Computed values

- C18H18Br2N2 [P21/c], P(N) center, in equilibrium with the phases into which the crystal would decompose: r²SCAN+rVV10 with HSE06 band edges (remark: Its formation energy is below zero at every Fermi level, so either the crystal takes up this defect in bulk, or a competing phase that would limit it isn't listed) E_f(q = +1, EF = E_VBM) -0.08 eV, E_f(q = 0, EF = E_VBM) -0.15 eV
- columbite MgNb2O6, F(O) center, site 8d at 0.08 0.12 0.59, in the growth that favours it most: r²SCAN with HSE06 band edges E_f(q = 0, EF = E_VBM) 0.77 eV
- orthorhombic-I HfO2 [Pbca], Ni on Hf's site, in the growth that favours it most: r²SCAN with HSE06 band edges (remark: further charges may be stable) E_f(q = +4, EF = E_VBM) -0.41 eV, E_f(q = +3, EF = E_VBM) 0.13 eV, E_f(q = +2, EF = E_VBM) 0.84 eV, E_f(q = +1, EF = E_VBM) 2.31 eV, E_f(q = 0, EF = E_VBM) 3.07 eV, E_f(q = -1, EF = E_VBM) 4.53 eV
- CdZn4O5 [I-4m2], Al(Zn) center, site 4e at 0 0 0.39, in the growth that favours it most: r²SCAN with HSE06 band edges (remark: further charges may be stable) E_f(q = 0, EF = E_VBM) -0.05 eV
- LiNbO3-type MgTiO3, Ti(i) center, in the growth that favours it most: r²SCAN with HSE06 band edges (remark: further charges may be stable) E_f(q = +4, EF = E_VBM) -13.09 eV
- α-cristobalite GeO2 [P41212], Al on Ge's site, in the growth that favours it most: r²SCAN with HSE06 band edges (remark: further charges may be stable) E_f(q = 0, EF = E_VBM) 2.18 eV, E_f(q = -1, EF = E_VBM) 4.55 eV
- praseodymium indate [Pnma], In on the Pr site, in the growth limit that most favours this defect: r²SCAN with HSE06 band edges (remark: further charges may be stable) E_f(q = +1, EF = E_VBM) 0.44 eV, E_f(q = 0, EF = E_VBM) 0.86 eV
- Rb2Cd(SeO3)2 [R-3m], Rb(i) center, in the growth that favours it most: r²SCAN with HSE06 band edges (remark: further charges may be stable) E_f(q = +1, EF = E_VBM) -0.02 eV